Simulation summary

Q: What does LAK ΔSCF on r2SCAN geometries give for an O atom (of a hydroxyl; neighbours Ga at 2.02 Å (which has 5 O), Ga at 2.02 Å (5 O), Zn at 2.29 Å (5 O); H at 0.971 Å; 0.97 Å from the defect) at interstitial H (charge -1; as a hydroxyl; nearest metals Ga at 2.5 Å, Ga at 2.6 Å, Zn at 2.7 Å, Zn at 2.7 Å and Zn at 3.0 Å) in amorphous In-Ga-Zn-O (In:Ga:Zn = 2:1:2) (remark: a learned potential made the glass; it may ionize in a larger cell; metals trap two of the electrons, and in HSE06 such forms are almost never as stable as charge +1; includes a lasting rearrangement of the glass; without the cell's charged background, about 0.2 eV higher per unit of positive charge)?
A: The O 1s XPS binding energy shift vs. the mean over O atoms in the defect-free film is 1.48 eV.

Q: What does RPBE ΔSCF on r2SCAN+rVV10 geometries give for an O atom (bonded to C and Al, and to Ru of the surface) of intact adsorbed AlMe2(OiPr) on bare Ru(0001) (coverage 0.99 per nm²) (remark: not checked against measurements; at best metastable, as a reacted form is lower)?
A: The core-level O 1s binding-energy shift (relative to O bonded to C and Al in gaseous AlMe2(OiPr), after adding the adsorbate-free surface's work function) is -0.46 eV.

Q: What does HSE06 ΔSCF give for an O atom (bonded to 1 Hf at 2.02 Å and 2 Zr at 2.16 to 2.23 Å; 1.9 Å into the amorphous Hf0.5Zr0.5O2 from the SiO2/Hf0.5Zr0.5O2 interface nearest the channel's lower face) in a stack of Hf0.5Zr0.5O2/SiO2/Si(001) (remark: atoms' shifts narrowly missed their lab check; one small model of the interface; includes this model's interface dipole)?
A: The O 1s core-level shift relative to the mean binding energy inside the amorphous SiO2 on the channel's top face is -1.79 eV.

Task: estimate the r2SCAN ΔSCF on HSE06 geometries result for an O atom (bonded to 3 Al at 1.77 to 2.04 Å and 1 Zr at 2.76 Å; 2.4 Å from the defect's centre; 1.6 Å into the amorphous Al2O3 from the interface) at an O vacancy (charge +2; 0.3 Å into the amorphous Al2O3 from the interface) in a stack of non-crystalline ZrO2 layer over a non-crystalline Al2O3 underlayer (remark: atoms' shifts narrowly missed their lab check; one small model of the interface; includes a wider rearrangement of the stack; atoms move off their sites; the defect has rebonded away from its first site; includes this model's interface dipole; not converged with the cell's size).
Answer: ΔBE(O 1s) vs. the interior mean of defect-free amorphous ZrO2 1.35 eV

Q: What does r2SCAN ΔSCF on r2SCAN+rVV10 geometries give for an O atom (in C5HF6O2; bonded to C, and to Al of the surface; one of 2 alike) of reacted hexafluoroacetylacetone (enol) (split into C5HF6O2 (on Al) and H (on O)) on bare α-Al2O3(0001) (coverage 0.73 per nm²) (remark: not checked against measurements; other products may be lower; less sure, as electrons probably drifted into a level that the hole pulls down)?
A: The core-level O 1s binding-energy shift (relative to O bonded to C in gaseous Hhfac) is -0.39 eV and the final-state (screening) part of the O 1s shift (relative to O bonded to C in gaseous Hhfac) is -0.84 eV.

Task: estimate the r2SCAN ΔSCF on r2SCAN+rVV10 geometries result for an O atom (bonded to H and C) of intact adsorbed acetic acid on adsorbate-free Co(0001) (surface concentration Γ = 1.19 nm⁻²) (remark: not checked against measurements).
Answer: oxygen 1s binding energy plus the work function of the adsorbate-free surface, relative to the 1s binding energy of oxygen bonded to hydrogen and carbon in AcOH vapor -1.44 eV, initial-state part of the O 1s shift (relative to O bonded to H and C in gaseous AcOH, after adding the adsorbate-free surface's work function) 1.94 eV and final-state (screening) part of the O 1s shift (relative to O bonded to H and C in gaseous AcOH, after adding the adsorbate-free surface's work function) -3.38 eV

Task: estimate the PBEsol ΔSCF on HSE06+D3(BJ) geometries result for an O atom (bonded to 1 H at 0.96 Å and 2 Al at 1.82 to 1.88 Å; 0.5 Å from the defect's centre; 1.9 Å into the amorphous Al2O3 from the interface) at an O dangling bond (backed by two Al) with added H (charge 0; 1.7 Å into the amorphous Al2O3 from the interface) in a stack of single-layer MoS2 with an amorphous Al2O3 overlayer (remark: atoms' shifts narrowly missed their lab check; one small model of the interface; includes a wider rearrangement of the stack).
Answer: ΔBE(O 1s) vs. the interior mean of defect-free amorphous Al2O3 1.61 eV, initial-state O 1s CLS vs. the mean line of the defect-free a-Al2O3 interior 1.09 eV and O 1s binding energy shift arising from final-state effects, relative to the average line inside the amorphous Al2O3 in the absence of the defect 0.52 eV

Task: estimate the PBEsol ΔSCF on r2SCAN+rVV10 geometries result for an O atom (in C4H11O3Si; bonded to H and Si; donating an H bond to O) of the adsorbed product of the step O-Si(OEt)3* + H2O → O-Si(OH)(OEt)2* + EtOH (earlier: Si(OEt)4 binds at O-H and loses OEt as EtOH) on amorphous SiO2 bearing 4.1 OH groups per square nanometer (surface concentration Γ = 0.69 nm⁻²) (remark: not checked against measurements; one small patch, and a learned potential made the glass; the surface is metastable, as it has a lower form; the product may have lower forms).
Answer: shift in O 1s core ionisation energy relative to oxygen attached to 2 H in H2O gas -1.97 eV

Task: estimate the PBEsol ΔSCF on HSE06+D3(BJ) geometries result for an O atom (bonded to 4 Al at 1.83 to 2.06 Å; 3.1 Å into the amorphous Al2O3 from the interface) in a stack of amorphous Al2O3 on monolayer WSe2 (remark: atoms' shifts narrowly missed their lab check; one small model of the interface).
Answer: ΔBE(O 1s) vs. the amorphous Al2O3 interior mean 0.22 eV, initial-state (IS) term of the O 1s core-level shift (CLS) with the mean line inside the amorphous Al2O3 taken as zero 0.35 eV and O 1s binding-energy shift due to final-state effects (reference: average line inside the amorphous Al2O3 film) -0.13 eV

Q: What does LAK ΔSCF on r2SCAN geometries give for an O atom (of a hydroxyl; neighbours Zn at 2.05 Å (which has 4 O), In at 2.12 Å (5 O); H at 0.967 Å; 0.97 Å from the defect) at interstitial H (charge +1; as a hydroxyl; nearest metals In at 2.5 Å, Zn at 2.6 Å, Zn at 2.8 Å, Ga at 2.9 Å and Zn at 3.2 Å) in low-density amorphous structure of InGaZnO4 at 5.53 grams per cubic centimetre (remark: a learned potential made the glass; without the cell's charged background, about 0.2 eV higher per unit of positive charge)?
A: The O 1s XPS binding energy shift vs. the mean over O atoms in the defect-free film is 1.47 eV.

Q: What does r2SCAN ΔSCF on HSE06 geometries give for an O atom (bonded to 2 Si at 1.61 to 1.68 Å with an angle of 148°; 3.4 Å from the defect's centre; 0.5 Å into the amorphous SiO2 from the interface) at a Si dangling bond (backed by three Si, a centre of the Pb family) (charge -1; 0.6 Å into the Si from the interface) in a stack of nitrided Si(110)/SiO2 stack (remark: atoms' shifts narrowly missed their lab check; one small model of the interface)?
A: The XPS binding-energy shift of O 1s from the same atom's defect-free value is -0.56 eV.

Q: What does LAK ΔSCF on r2SCAN geometries give for an O atom (of a hydroxyl; neighbours Ga at 1.90 Å (which has 4 O), Zn at 2.14 Å (4 O), Zn at 2.33 Å (4 O); H at 0.989 Å; 0.99 Å from the defect) at interstitial H (charge +1; as a hydroxyl; nearest metals Ga at 2.4 Å, Ga at 2.6 Å, Zn at 2.6 Å, Zn at 2.6 Å and Zn at 2.6 Å) in amorphous GaZnO_x (Ga/Zn = 1/1) (remark: a learned potential made the glass; includes a lasting rearrangement of the glass; without the cell's charged background, about 0.2 eV higher per unit of positive charge)?
A: The O 1s XPS binding energy shift vs. the mean over O atoms in the defect-free film is 1.25 eV.

Task: estimate the PBEsol ΔSCF on HSE06 geometries result for an O atom (bonded to 2 Si at 1.64 Å with an angle of 134°; 3.1 Å from the defect's centre; 0.8 Å into the amorphous SiO2 from the Si/SiO2 interface at the channel's upper face) at interstitial H (charge -1; 2.2 Å into the amorphous SiO2 from the Si/SiO2 interface at the channel's upper face) in a stack of HfO2/SiO2 on Si(001) (remark: atoms' shifts narrowly missed their lab check; one small model of the interface; includes a wider rearrangement of the stack).
Answer: XPS binding-energy shift of O 1s from the same atom's defect-free value 0.04 eV, initial-state component of the O 1s CLS vs. the same atom in the defect-free cell 0.05 eV and screening part of the defect-induced O 1s core-level shift (same atom, with vs. without the defect) -0.01 eV

Q: What does r2SCAN ΔSCF on HSE06 geometries give for an O atom (bonded to 1 Al at 1.72 Å and 1 Ga at 1.83 Å with an angle of 127°; 1.0 Å into the amorphous Al2SiO5 from the interface at the Ga face (0001) of GaN) in a stack of Al2SiO5 on GaN(0001) (remark: atoms' shifts narrowly missed their lab check; one small model of the interface)?
A: The ΔBE(O 1s) vs. the amorphous Al2SiO5 interior mean is -1.84 eV.

Q: What does r2SCAN ΔSCF give for an O atom (neighbours In at 2.09 Å (which has 5 O), In at 2.12 Å (4 O), In at 2.18 Å (6 O), In at 2.53 Å (6 O); 2.87 Å from the defect) at interstitial H (charge -1; as H on metal; nearest metals In at 1.7 Å, Zn at 2.3 Å, Ga at 3.0 Å, In at 3.4 Å and In at 3.4 Å) in amorphous In-Ga-Zn-O (In:Ga:Zn = 2:1:1) (remark: not checked against measurements; a learned potential made the glass; usually not the lowest form at this charge; without the cell's charged background, about 0.2 eV higher per unit of positive charge)?
A: The O 1s XPS binding energy shift vs. the mean over O atoms in the defect-free film is -0.81 eV.

Task: estimate the LAK ΔSCF on r2SCAN geometries result for an O atom (neighbours Ga at 1.92 Å (which has 4 O), Zn at 2.02 Å (4 O), Zn at 2.02 Å (4 O), Zn at 2.11 Å (4 O); 2.99 Å from the defect) at interstitial H (charge -1; as H on metal; nearest metals Zn at 1.6 Å, Zn at 1.7 Å, Ga at 2.3 Å, Zn at 2.9 Å and Zn at 3.0 Å) in amorphous In-Ga-Zn oxide (In:Ga:Zn = 1:3:6) (remark: not checked against measurements; a learned potential made the glass; usually not the lowest form at this charge; without the cell's charged background, about 0.2 eV higher per unit of positive charge).
Answer: O 1s XPS binding energy shift vs. the mean over O atoms in the defect-free film 0.25 eV